In2Al2As2SbP (Pm, #6), +2% biaxial strain parallel to (100) by GW (G₀W₀@PBEsol) -> computed VBM–CBM gap 0.77 eV
Sn2Si3 (R-3m) by DFT-PBE -> computed VBM–CBM gap 0.00 eV